Compound  Symmetry  Method  Surface energy [J/m2]
N27Sc18VY8(20-1) slab  C2/m, monoclinic  DFT (r2SCAN)  1.65
CdMg5O6(131) slab  C2/m, monoclinic  DFT (r2SCAN)  0.96